| Crystal | Space group | Functional | Formation energy from the elements [eV/atom] |
|---|---|---|---|
| SrCd2Br6 | C2/m | HSE06 | -1.44 |